DFT results

r2SCAN run on CuAs2O6 (C2/c, monoclinic) finished: gap slope with pressure = -14.4 meV/GPa, computed gap slope with log volume = 0.91 eV, computed least direct gap slope with log volume = 0.93 eV, log moment slope with log volume = -0.16, hydrostatic bulk modulus = 62.8 GPa
r2SCAN+U run on BiCuNiO4 (Imma, orthorhombic) finished: resistivity times mean free path along worst axis = 666 ×10⁻¹⁶ Ω m²
r2SCAN run on Mg3Zn13 (Amm2) finished: mean Bader charge (Mg) = 1.55 e, mean Bader charge (Zn) = -0.36 e
r2SCAN run on Li2HfTiPt2In2 (P-4m2, tetragonal) finished: mean Bader basin volume (Li) = 3.3 Å³, mean Bader basin volume (Hf) = 15.2 Å³, mean Bader basin volume (Ti) = 11.9 Å³, mean Bader basin volume (Pt) = 28.3 Å³, mean Bader basin volume (In) = 20.5 Å³
r2SCAN+rVV10 run on Cs3TlCu2Br8 (P-3m1, trigonal) finished: volume = 35.5 Å³/atom
r2SCAN run on La2PdAg2 (Amm2, orthorhombic) finished: reflectance (450 nm) = 39 %, reflectance (550 nm) = 45 %, reflectance (633 nm) = 54 %, reflectance (650 nm) = 55 %
r2SCAN run on MoRh5 (Cmmm, orthorhombic) finished: mean Bader charge (Mo) = 1.09 e, mean Bader charge (Rh) = -0.22 e
r2SCAN run on Ca8Au2Sn (C2/m, monoclinic) finished: nearest neighbours (Ca–Au) = 2.99 Å, nearest neighbours (Ca–Sn) = 3.33 Å